Q: What does DFT (LDA) give for RhCuTe$_4$ (space group P2/m) (P = 8 GPa)?
A: The density of states within about 0.2 eV of the Fermi level is 0.450 states/eV per atom.

Q: What does mBEEF give for LaTa$_2$Ge$_2$ (space group I4/mmm)?
A: The density of states within about 0.2 eV of the Fermi level is 0.309 states/eV per atom.

Task: estimate the DFT-PBEsol result for infinite-layer SrCuO$_2$.
Answer: density of states within about 0.2 eV of the Fermi level 0.178 states/eV per atom and mean Fermi velocity 6.761 10⁵ m/s

Task: estimate the hybrid DFT (HSE06) result for Y$_3$AuAg$_2$ (space group P$\bar{3}$m1).
Answer: density of states within about 0.2 eV of the Fermi level 0.538 states/eV per atom, shear modulus (Hill average) 31.86 GPa, Young's modulus (Hill average) 83.63 GPa, elastic constant C11 118.6 GPa, elastic constant C12 54.93 GPa and elastic constant C13 50.33 GPa